First-principles data

Compound & Space group & Functional & Fröhlich coupling constant α for electrons & Stabilisation energy of the electron polaron [meV] & Electron polaron effective mass [m₀] & Fröhlich electron-phonon coupling parameter for holes & Polaron binding energy E$_{p}$ (holes) [meV] & Polaron effective mass m$_{p}$* (holes) [m₀] \\
\hline
Ca$_{2}$AlSbO$_{6}$ & P2$_{1}$/c, monoclinic & r2SCAN & 2.05 & 159 & 0.78 & 4.42 & 357 & 7.9 \\